compound  case  theory  remark  reaction energy (from the separated reactants to the adsorbed products) [eV]
a-SiO2 slab with 4.1 surface OH per nm²  reaction O-[C5H10F3Si]* + MoO2Cl2 → O-MoOCl2(O[C5H10F3Si])* at a full inhibitor layer of (dimethylamino)dimethyl(3,3,3-trifluoropropyl)silane (bound by SiMe2(C2H4CF3)(NMe2) + H* → SiC5H10F3* + C2H7N; 2.1 per nm²), lateral cell area: 1.45 nm²  rev-vdW-DF2//r2SCAN+rVV10  not checked against measurements; one patch of a glass that a learned potential made; the slab has a lower form  -0.12
amorphous HfO2 with 6.7 OH per nm²  reaction [C2H2N3]* + HfCp(NMe2)3 → NMe2* + [C2H2N3]Hf(C5H5)(NMe2)2* (HfCp(NMe2)3 = (cyclopentadienyl)tris(dimethylamido)hafnium) at a full inhibitor layer of 1,2,4-triazole (bound by triazole + OH* → C2H2N3* + H2O; 4.2 per nm²), less one molecule per cell,, 1.19 nm² cell  r2SCAN+rVV10  not checked against measurements; one patch of a glass that a learned potential made  -0.76
clean TiN(100)  reaction Ru(tmm)(CO)3 → Ru(tmm)(CO)2* + CO* (Ru(tmm)(CO)3 = tricarbonyl(trimethylenemethane)ruthenium) at a full inhibitor layer of diethyl sulfide (bound by Et2S → C2H5S* + C2H5*; 2.2 per nm²), less one molecule per cell,, lateral cell area: 1.78 nm²  r2SCAN+rVV10  not checked against measurements  -0.97